DFT results

According to r2SCAN+rVV10//rev-vdW-DF2, an adsorbed layer of CH3C on Al-terminated NiAl(100) (1.0 nm² cell) (remark: not checked against measurements) has an average formation energy per adsorbate at a coverage of 7.0 nm⁻², relative to gas-phase CH4 and H2 of 2.24 eV and an average formation energy per adsorbate at a coverage of 8.0 nm⁻², relative to gas-phase CH4 and H2 of 2.30 eV.
At the r2SCAN+rVV10//rev-vdW-DF2 level, a layer of F atoms on the Al/Cu-terminated (001) facet of η2-CuAl (lattice axes ordered b < c < a) (1.23 nm² cell) (remark: not checked against measurements; the surface itself rearranges; at best metastable in rev-vdW-DF2; may be far too high, as forms that rebuild the surface were set aside) shows an average formation energy per adsorbate with respect to F2 gas, 10.6 adsorbates/nm² of -4.53 eV and an average formation energy per adsorbate with respect to F2 gas, 13.0 adsorbates/nm² of -4.44 eV.
At the r2SCAN+rVV10//rev-vdW-DF2 level, RuAl(110) slab with Al/Ru termination and a C2H5 adsorbate layer (1.01 nm² cell) (remark: not checked against measurements; the slab's lower magnetic state isn't used) shows an average formation energy per adsorbate at a coverage of 7.9 nm⁻², relative to gas-phase CH4 and H2 of 1.38 eV and an average formation energy per adsorbate at a coverage of 8.9 nm⁻², relative to gas-phase CH4 and H2 of 1.66 eV.
At the RPBE//rev-vdW-DF2 level, an adlayer of atomic Cu on Al/Cu-terminated θ-CuAl2(101) (1.41 nm² cell) (remark: not checked against measurements; lies above a mixture of thinner and denser layers in rev-vdW-DF2) shows an adsorbate formation energy averaged over the layer, 2.1 nm⁻², taking Cu(s) as the zero of energy for Cu of -0.20 eV.
At the r2SCAN+rVV10//rev-vdW-DF2 level, H* on Al-terminated D023-ZrAl3(110) (1.47 nm² cell) (remark: not checked against measurements; the surface itself rearranges) shows an average formation energy per adsorbate with respect to H2 gas, 23.8 adsorbates/nm² of -0.05 eV.
At the rev-vdW-DF2 level, an adlayer of NiCp on Al-terminated Ni2Al3(10-11) (1.21 nm² cell) (remark: not checked against measurements; a forced packing, past saturation) shows a mean formation energy per adsorbate at 5.0 per nm², against Ni(s), CH4(g) and H2(g) of 5.16 eV.